First-principles data

DFT (PBE) gives the (1 1 1) surface plane of MgLa₃ in Pm-3m, cubic (14.5 Å thin film) (remark: doubtful) a D(E) averaged from about 0.2 eV below to about 0.2 eV above EF of 1.418 states/eV per atom.